First-principles data

Within PBEsol, L12 Al3Sc Σ5 (210)[001] STGB containing S substituted for Sc (0.89 solutes per nm² of boundary) (remark: not checked against measurements) is found to have a segregation energy from the same sort of site in bulk Al3Sc (negative if bound) at the most stable site of -1.28 eV.